First-principles data

Formula  Symmetry  System  Theory  γ_surf [J m-2]
TaMo3Au2  P21/m  (001) surface  r2SCAN  1.03